Formula; Symmetry; Case; Functional; Remark; Result
InGaZnO4; P2/m; Pt on Ga's site, with its cations ordered, in its lowest form at each charge; HSE; "the supercell may bias an open shell's anisotropy; not checked against measurements"; "lowest principal value of the elastic dipole (positive if it expands the crystal) (charge 0) 2.8 eV; middle principal value of the elastic dipole (positive if it expands the crystal) (charge 0) 5.5 eV; highest principal value of the elastic dipole (positive if it expands the crystal) (charge 0) 13.1 eV"
Si; -; (H(i)–C(Si)) defect complex, most stable geometry for each charge state; r²SCAN; -; "lowest principal value of the elastic dipole (positive if it expands the crystal) (charge +1, Fermi level at the valence band top) -9.7 eV; middle principal value of the elastic dipole (positive if it expands the crystal) (charge +1, Fermi level at the valence band top) -9.7 eV; highest principal value of the elastic dipole (positive if it expands the crystal) (charge +1, Fermi level at the valence band top) 1.4 eV"
4H-SiC; -; Pd(Si), most stable geometry for each charge state; r²SCAN; not checked against measurements; "lowest principal value of the elastic dipole (positive if it expands the crystal) (charge +1, Fermi level at the valence band top) 6.6 eV; middle principal value of the elastic dipole (positive if it expands the crystal) (charge +1, Fermi level at the valence band top) 6.6 eV; highest principal value of the elastic dipole (positive if it expands the crystal) (charge +1, Fermi level at the valence band top) 11.1 eV"
wurtzite AlN; P63mc; N on Al's site, in its lowest form at each charge; r²SCAN; not checked against measurements; "lowest principal value of the elastic dipole (positive if it expands the crystal) (charge +1, Fermi level at the valence band top) -15.6 eV; middle principal value of the elastic dipole (positive if it expands the crystal) (charge +1, Fermi level at the valence band top) -9.6 eV; highest principal value of the elastic dipole (positive if it expands the crystal) (charge +1, Fermi level at the valence band top) 1.9 eV"
monoclinic HfO2; P21/c; W on Hf's site, in its lowest form at each charge; HSE; "the supercell may bias an open shell's anisotropy; not checked against measurements"; "lowest principal value of the elastic dipole (positive if it expands the crystal) (charge 0) -5.3 eV; middle principal value of the elastic dipole (positive if it expands the crystal) (charge 0) -4.4 eV; highest principal value of the elastic dipole (positive if it expands the crystal) (charge 0) -2.2 eV"
β-Si3N4; -; Al(Si), most stable geometry for each charge state; HSE; "the supercell may bias an open shell's anisotropy; not checked against measurements"; "lowest principal value of the elastic dipole (positive if it expands the crystal) (charge 0) 4.5 eV; middle principal value of the elastic dipole (positive if it expands the crystal) (charge 0) 7.9 eV; highest principal value of the elastic dipole (positive if it expands the crystal) (charge 0) 11.2 eV"
GaN; -; Fe(Ga), most stable geometry for each charge state; HSEsol; not checked against measurements; "lowest principal value of the elastic dipole (positive if it expands the crystal) (charge -1, Fermi level at the valence band top) 2.3 eV; middle principal value of the elastic dipole (positive if it expands the crystal) (charge -1, Fermi level at the valence band top) 3.4 eV; highest principal value of the elastic dipole (positive if it expands the crystal) (charge -1, Fermi level at the valence band top) 5.5 eV"
alpha-Al2O3; R-3c; Mg(Al), most stable geometry for each charge state; HSE; "the supercell may bias an open shell's anisotropy; not checked against measurements"; "lowest principal value of the elastic dipole (positive if it expands the crystal) (charge 0) 5.8 eV; middle principal value of the elastic dipole (positive if it expands the crystal) (charge 0) 9.8 eV; highest principal value of the elastic dipole (positive if it expands the crystal) (charge 0) 10.5 eV"
c-In2O3; -; (Si(In)–F(O)) defect complex, most stable geometry for each charge state; DD-r2SCAN; not checked against measurements; "lowest principal value of the elastic dipole (positive if it expands the crystal) (charge +2, Fermi level at the valence band top) -11.1 eV; middle principal value of the elastic dipole (positive if it expands the crystal) (charge +2, Fermi level at the valence band top) -7.6 eV; highest principal value of the elastic dipole (positive if it expands the crystal) (charge +2, Fermi level at the valence band top) -3.8 eV"
beta-Ga2O3; -; (V(O)–Li(Ga)) defect complex, most stable geometry for each charge state; DD-r2SCAN; "the supercell may bias an open shell's anisotropy; not checked against measurements"; "lowest principal value of the elastic dipole (positive if it expands the crystal) (charge +1, Fermi level at the valence band top) 2.3 eV; middle principal value of the elastic dipole (positive if it expands the crystal) (charge +1, Fermi level at the valence band top) 3.3 eV; highest principal value of the elastic dipole (positive if it expands the crystal) (charge +1, Fermi level at the valence band top) 6.1 eV"